DFT results

At the r²SCAN level, oxygen vacancy near the SiO2/Si(110) interface (2.6 Å into the amorphous SiO2 from interface 1, total charge 0, reaction: Si-Si + H2 → Si-H + H-Si) (remark: one path at one site in one model; may include a change elsewhere in the stack; only H's modes are counted; not checked against measurements) shows a zero-point energy correction to the forward activation energy, with hydrogen of 0.021 eV, a ZPE(TS) − ZPE(initial state), D isotope of 0.015 eV, a zero-point energy correction to the reverse barrier for hydrogen of -0.118 eV, a zero-point energy correction to the reverse barrier for deuterium of -0.083 eV, a ZPE correction to ΔE_rxn with ordinary hydrogen (protium) of 0.139 eV and a ZPE correction to the reaction energy (D) of 0.098 eV.
At the r²SCAN level, an oxygen vacancy close to the interface between amorphous Al2O3 and (-201) β-Ga2O3 (3.1 Å into the β-Ga2O3 from interface 2, total charge +1, reaction: H in the O vacancy → the vacancy + H on a nearby anion) (remark: one path at one site in one model; only H's modes are counted; not checked against measurements) shows a zero-point energy correction to the forward activation energy, with hydrogen of -0.047 eV, a ZPE(TS) − ZPE(initial state), D isotope of -0.034 eV, a zero-point energy correction to the reverse barrier for hydrogen of -0.171 eV, a zero-point energy correction to the reverse barrier for deuterium of -0.121 eV, a ZPE correction to ΔE_rxn with ordinary hydrogen (protium) of 0.123 eV and a ZPE correction to the reaction energy (D) of 0.087 eV.
At the r²SCAN level, an unsaturated bond on a Si atom bonded to three N atoms, close to the interface of Si3N4 on the polar faces of Al0.25Ga0.75N (5.1 Å into the amorphous Si3N4 from interface 2, the N face, (000-1), of Al0.25Ga0.75N against Si3N4, total charge 0, reaction: Si-H → bare Si + H on a nearby anion) (remark: one path at one site in one model; only H's modes are counted; not checked against measurements) shows a zero-point energy correction to the forward activation energy, with hydrogen of -0.067 eV, a ZPE(TS) − ZPE(initial state), D isotope of -0.048 eV, a zero-point energy correction to the reverse barrier for hydrogen of -0.149 eV, a zero-point energy correction to the reverse barrier for deuterium of -0.106 eV, a ZPE correction to ΔE_rxn with ordinary hydrogen (protium) of 0.082 eV and a ZPE correction to the reaction energy (D) of 0.058 eV.
According to r²SCAN, a Si₂Ge-back-bonded Ge dangling bond near the interface of SiO2 with strain-free Si0.75Ge0.25(001) (0.9 Å into the Si0.75Ge0.25 from interface 1, total charge 0, reaction: Ge• + NH3 → Ge-NH2 + H) (remark: one path at one site in one model; the bonds that change differ from those named; the released atom ends up bonded, not free; only H's modes are counted, with one too many at the saddle; not checked against measurements) has a zero-point energy correction to the forward activation energy, with hydrogen of -0.224 eV, a ZPE(TS) − ZPE(initial state), D isotope of -0.159 eV, a zero-point energy correction to the reverse barrier for hydrogen of -0.057 eV, a zero-point energy correction to the reverse barrier for deuterium of -0.040 eV, a ZPE correction to ΔE_rxn with ordinary hydrogen (protium) of -0.167 eV and a ZPE correction to the reaction energy (D) of -0.118 eV.
According to r²SCAN, an unsaturated bond on a Ge atom bonded to three other Ge atoms, close to the interface of GeO2 on Ge(001) (0.9 Å into the Ge from interface 1, total charge 0, reaction: Ge-H + NH3 → Ge-NH2 + H2) (remark: one path at one site in one model; a route with other bond changes is lower; an end point may not be fully relaxed; only H's modes are counted; not checked against measurements) has a zero-point energy correction to the forward activation energy, with hydrogen of -0.200 eV, a ZPE(TS) − ZPE(initial state), D isotope of -0.141 eV, a zero-point energy correction to the reverse barrier for hydrogen of -0.025 eV, a zero-point energy correction to the reverse barrier for deuterium of -0.018 eV, a ZPE correction to ΔE_rxn with ordinary hydrogen (protium) of -0.174 eV and a ZPE correction to the reaction energy (D) of -0.123 eV.
At the r²SCAN level, germanium dangling bond with two Ge neighbors and one O neighbor, near the interface between Ge(001) and Al2O3 (0.3 Å into the Ge from interface 2, the lower (001) face of Ge against Al2O3, total charge 0, reaction: Ge-H + H2O → Ge-OH + H2) (remark: one path at one site in one model; only H's modes are counted; not checked against measurements) shows a zero-point energy correction to the forward activation energy, with hydrogen of -0.157 eV, a ZPE(TS) − ZPE(initial state), D isotope of -0.111 eV, a zero-point energy correction to the reverse barrier for hydrogen of -0.058 eV, a zero-point energy correction to the reverse barrier for deuterium of -0.041 eV, a ZPE correction to ΔE_rxn with ordinary hydrogen (protium) of -0.099 eV and a ZPE correction to the reaction energy (D) of -0.070 eV.
According to rev-vdW-DF2, the reaction Ru(chd)(CO)3* → Ru(cyclo[CH2CHCHCHCHCH])(CO)3* + H* on Ru/Si-terminated CsCl-type RuSi(110) (chd: 1,3-cyclohexadiene) (remark: the barrier may be too low, as DFT didn't follow the whole path; the barrier may be far too high, as the path may not begin at the reactant's lowest pose) has a ΔE_ZPE‡ for the forward reaction of -0.18 eV.
According to r²SCAN, Si_db (back-bonded to two Si and one O) in the vicinity of the interface of HfO2/SiO2 on a Si(001) substrate (model no. 2) (0.5 Å into the Si from interface 1, the upper (001) face of Si against SiO2, total charge 0, reaction: Si• + HCl → Si-Cl + H) (remark: one path at one site in one model; only H's modes are counted, with one too many at the saddle; not checked against measurements) has a zero-point energy correction to the forward activation energy, with hydrogen of -0.150 eV, a ZPE(TS) − ZPE(initial state), D isotope of -0.106 eV, a zero-point energy correction to the reverse barrier for hydrogen of 0.015 eV, a zero-point energy correction to the reverse barrier for deuterium of 0.011 eV, a ZPE correction to ΔE_rxn with ordinary hydrogen (protium) of -0.166 eV and a ZPE correction to the reaction energy (D) of -0.117 eV.
At the r²SCAN level, oxygen vacancy near the Si4O5N2/Si(001) interface (0.3 Å into the amorphous Si4O5N2 from interface 1, total charge 0, reaction: Si-Si + H2S → Si-SH + H-Si) (remark: one path at one site in one model; only H's modes are counted; not checked against measurements) shows a zero-point energy correction to the forward activation energy, with hydrogen of -0.110 eV, a ZPE(TS) − ZPE(initial state), D isotope of -0.078 eV, a zero-point energy correction to the reverse barrier for hydrogen of -0.083 eV, a zero-point energy correction to the reverse barrier for deuterium of -0.058 eV, a ZPE correction to ΔE_rxn with ordinary hydrogen (protium) of -0.027 eV and a ZPE correction to the reaction energy (D) of -0.019 eV.
At the r²SCAN level, near-interfacial V_O in an amorphous HfO2/SiO2 bilayer, both layers amorphous (1.3 Å into the amorphous HfO2 from interface 2, total charge 0, reaction: the O vacancy + H2 → 2 H on its cations) (remark: one path at one site in one model; only H's modes are counted; not checked against measurements) shows a zero-point energy correction to the forward activation energy, with hydrogen of -0.057 eV, a ZPE(TS) − ZPE(initial state), D isotope of -0.040 eV, a zero-point energy correction to the reverse barrier for hydrogen of -0.010 eV, a zero-point energy correction to the reverse barrier for deuterium of -0.007 eV, a ZPE correction to ΔE_rxn with ordinary hydrogen (protium) of -0.046 eV and a ZPE correction to the reaction energy (D) of -0.033 eV.
At the r²SCAN level, an undercoordinated Si atom with three O neighbours near the interface of 4H-SiC/SiO2 on the polar faces of the 4H-SiC (4.6 Å into the amorphous SiO2 from interface 1, the Si face, (0001), of 4H-SiC against SiO2, total charge +1, reaction: Si-H → bare Si + H on a nearby anion) (remark: one path at one site in one model; the products have a lower arrangement; only H's modes are counted; the same calculation in HSE06 missed its lab check) shows a zero-point energy correction to the forward activation energy, with hydrogen of -0.111 eV, a ZPE(TS) − ZPE(initial state), D isotope of -0.078 eV, a zero-point energy correction to the reverse barrier for hydrogen of -0.162 eV, a zero-point energy correction to the reverse barrier for deuterium of -0.115 eV, a ZPE correction to ΔE_rxn with ordinary hydrogen (protium) of 0.051 eV and a ZPE correction to the reaction energy (D) of 0.036 eV.
At the r²SCAN level, a regular Hf-O bond near the interface of HfO2 on Si(001) (1.7 Å into the amorphous HfO2 from interface 1, the upper (001) face of Si against HfO2, total charge 0, reaction: Hf-O + NH3 → Hf-NH2 + H-O) (remark: one path at one site in one model; the bonds that change differ from those named; only H's modes are counted; not checked against measurements) shows a zero-point energy correction to the forward activation energy, with hydrogen of -0.055 eV, a ZPE(TS) − ZPE(initial state), D isotope of -0.039 eV, a zero-point energy correction to the reverse barrier for hydrogen of -0.032 eV, a zero-point energy correction to the reverse barrier for deuterium of -0.022 eV, a ZPE correction to ΔE_rxn with ordinary hydrogen (protium) of -0.023 eV and a ZPE correction to the reaction energy (D) of -0.016 eV.